- extra Na atom at an interstitial site near the SiO₂/Si₃N₄ interface, 1.6 Å into the amorphous SiO2 from interface 2, bonded to 3 O at charge +1: HISS (remark: one site in one model; shallow levels aren't counted) stable charge state across the a-Si₃N₄ band gap 1 e